Simulation summary

compound & symmetry & system & theory & remark & result \\
\hline
NbAs & #109 & unsupported (001) film with a thickness of 1.18 nm, made, thickness: 8 atomic layers, termination: asymmetric (Nb on top), adsorbate: F (ordered, top side only), coverage: 8.3 atoms/nm² & DFT-r2SCAN & - & F height above the topmost atom of the film 1.41 Å; smallest F adatom–Nb nearest-neighbour separation 2.24 Å \\
Al$_3$Sc & #221 & unsupported (111) film with a thickness of 1.89 nm, made, slab of 8 atomic layers, ordered F adlayer (3.5 atoms/nm²) on the top surface & DFT-r2SCAN & - & F height above the topmost atom of the film 1.26 Å; smallest F adatom–Al nearest-neighbour separation 1.80 Å; smallest F adatom–Sc nearest-neighbour separation 2.13 Å \\
Mo & #229 & unsupported (111) film with a thickness of 0.73 nm, made, slab of 8 atomic layers, ordered F adlayer (5.8 atoms/nm²) on the top surface & DFT-r2SCAN & - & F height above the topmost atom of the film 1.27 Å; smallest F adatom–Mo nearest-neighbour separation 2.10 Å \\
MoP & #187 & unsupported (10-10) film with a thickness of 1.12 nm, made, thickness: 8 atomic layers, termination: asymmetric (P on top), adsorbate: F (ordered, top side only), coverage: 9.7 atoms/nm² & DFT-r2SCAN & - & F height above the topmost atom of the film 1.59 Å; smallest F adatom–P nearest-neighbour separation 1.59 Å \\
Ru & #194 & unsupported (0001) film with a thickness of 1.71 nm, made, slab of 8 atomic layers, ordered F adlayer (7.9 atoms/nm²) on the top surface & DFT-r2SCAN & - & F height above the topmost atom of the film 1.65 Å; smallest F adatom–Ru nearest-neighbour separation 2.11 Å \\
CoSi & #198 & unsupported (100) film with a thickness of 1.1 nm, made, 20-atomic-layer slab, both surfaces Co/Si-terminated and cut 0.87 Å above the next Co/Si layer, ordered F adlayer on the top surface at 5.2 atoms/nm² & DFT-r2SCAN & magnetic here, unlike the bulk, perhaps spuriously & F height above the topmost atom of the film 1.59 Å; smallest F adatom–Si nearest-neighbour separation 1.63 Å \\
CoSi$_2$ & #225 & unsupported (111) film with a thickness of 1.84 nm, made, slab of 18 atomic layers cleaved to leave Si 0.77 Å above the underlying Co plane on each face, upper face carrying an ordered array of 8.2 F adatoms per nm² & DFT-r2SCAN & partly reconstructed from the ideal cut & F height above the topmost atom of the film 1.60 Å; smallest F adatom–Si nearest-neighbour separation 1.60 Å \\
NiAl & #221 & unsupported (100) film with a thickness of 1.29 nm, made, thickness 9 atomic layers, two Al-terminated surfaces, plus an ordered top-side F adlayer, areal density 6.1 at./nm² & DFT-r2SCAN & - & F height above the topmost atom of the film 1.68 Å; smallest F adatom–Al nearest-neighbour separation 1.68 Å \\
Cu & #225 & unsupported (110) film with a thickness of 0.76 nm, made, slab of 6 atomic layers, ordered F adlayer (5.5 atoms/nm²) on the top surface & DFT-r2SCAN & - & F height above the topmost atom of the film 1.43 Å; smallest F adatom–Cu nearest-neighbour separation 1.92 Å \\